First-principles data

When randomly distributed substitutional V on Ir sites in Ir (Fm-3m) (2.9 per 100 lattice sites) is calculated with r²SCAN on PBEsol geometries, the approx. Ir share of PDOS(EF) is 97 % and the approx. V share of PDOS(EF) is 3 %.